Calculated properties

amorphous InGaZnO4 with a low mass density of 5.24 g cm⁻³, O atom (bonded to 2 In and 1 Zn at 1.90 to 2.07 Å), defect-free, quenched sample 7 by LAK on r2SCAN geometries (remark: such values missed their lab check; a learned potential made the glass) → quadrupole coupling C_Q of ¹⁷O 3.63 MHz
non-crystalline In–Ga–Zn oxide with [In]:[Ga]:[Zn] = 1:4:1, O atom (bonded to 3 Ga at 1.82 to 2.16 Å), defect-free, quenched sample 2 by r²SCAN (remark: such values missed their lab check; a learned potential made the glass) → quadrupole coupling C_Q of ¹⁷O 7.00 MHz, field-gradient asymmetry η 0.51
non-crystalline In–Ga–Zn oxide with [In]:[Ga]:[Zn] = 4:1:1, O atom (bonded to 2 In and 1 Ga; 3.91 Å from the defect) at an O vacancy holding two H (charge +2; as one H on metal and a hydroxyl; the missing O was bonded to 4 In; nearest metals In at 2.1 Å, In at 2.2 Å, In at 2.3 Å, In at 2.7 Å and In at 3.6 Å) by r²SCAN (remark: such values missed their lab check; a learned potential made the glass; includes a lasting rearrangement of the glass) → quadrupole coupling C_Q of ¹⁷O 3.73 MHz, field-gradient asymmetry η 0.53
non-crystalline In–Ga–Zn oxide with [In]:[Ga]:[Zn] = 2:1:1, O atom (bonded to 4 In; 2.86 Å from the defect) at an O vacancy holding two H (charge +2; as one H on metal and a hydroxyl; the missing O was bonded to 2 In and 2 Zn; nearest metals Zn at 1.9 Å, In at 2.2 Å, In at 2.2 Å, Zn at 2.6 Å and Zn at 3.5 Å) by HSE06 on r2SCAN geometries (remark: such values missed their lab check; a learned potential made the glass; the sign means little, as η is near 1) → quadrupole coupling C_Q of ¹⁷O -2.14 MHz